First-principles data

formula & symmetry & system & functional & remark & E_f [eV] \\
\hline
Ni3Co6MoTi2 & R3m & neutral Mo antisite on the Co site (next to 6 Co, 1 Mo, 2 Ni and 3 Ti), 36-atom supercell, elemental reference states & vdW-DF-cx & doubtful: it includes the strain energy of another functional's geometry & 1.59 \\
AlZn7Sr2 & P-4m2 & neutral Zn vacancy defect (site 4 of 5), 30-atom supercell, elemental reference states & DFT (r2SCAN) & - & 1.14 \\